First-principles data

DFT (PBEsol) gives a sheet of In8Te2Se5S (uniaxial strain ε_yy = +3%, y in-plane and ⊥ shortest lattice vector) a VBM depth below vacuum of 5.75 eV.

DFT (PBE) predicts that a sheet of copper(II) fluoride (ε_biax = -1.2% in plane) has a VBM depth below vacuum of 7.68 eV.

r2SCAN meta-GGA predicts that a sheet of ordered AlSe0.5S0.5 has a VBM depth below vacuum of 6.20 eV.

DFT-LDA predicts that a sheet of CdSeMoO6 has a VBM depth below vacuum of 8.58 eV.